Simulation summary

Q: What does HSE06 give for ordered Ge$_{2.5}$Si$_{0.5}$N$_4$ in I$\bar{4}$?
A: The calculated largest energy gap near the Fermi level is 3.665 eV and the calculated E$_{LUMO}$ − E$_{HOMO}$ is 3.665 eV.

Task: estimate the PBE result for Cl$_{3}$RbSr in Cmcm.
Answer: ρ 2.777 g/cc, mean nearest-neighbor separation 2.981 Å, lattice parameter a 4.335 Å, b 14.42 Å, unit cell dimension c 10.70 Å and mean separation ⟨d⟩ between rubidium and its 8 closest neighbors 3.486 Å